WNbRe2Te8 (Imm2); DFT (LDA); computed VBM–CBM gap 0.00 eV
iridium(IV) oxide (R$\bar{3}$m, #166); MN12-L; computed VBM–CBM gap 0.00 eV; vs lab value: IrO2 (rutile, P42/mnm): band gap 0 eV (metallic, no gap)
Al$_{4}$GaLa$_{2}$Si (Amm2, #38); vdW-DF-C09 (remark: doubtful: it includes the strain energy of another functional's geometry); formation energy -0.51 eV/atom
Pd$_{3}$ZrSr$_{2}$Sb$_{4}$ (P$\bar{4}$m2, #115); DFT-PBEsol; frequency of the lowest Γ-point optical mode (negative values denote imaginary frequencies) 34.80 cm^-1